First-principles data

* Zn$_{2}$(TeO$_{3}$)Cl$_{2}$ (Pccn): r²SCAN+rVV10 formation energy -1.41 eV per atom
* C$_{10}$H$_{18}$P$_{2}$Pb (C2/c): r²SCAN+rVV10 distance to the next valence band 0.13 eV